With DFT (PBEsol), we obtain for WGaO₄F (P4/nmm) an E_form of -2.15 eV/atom.
Calculations on Zr2Zn2GaGe (P-6m2) with optPBE-vdW yield an E_form of -0.43 eV/atom.
With PET-OMat-S (machine-learned potential), we obtain for Al₃Ga₂InP₆ (P3m1) an E_form of -0.47 eV/atom.
With DFT (PBEsol), we obtain for Au₃KCs₂Br₆ (C2/m) an E_form of -0.99 eV/atom.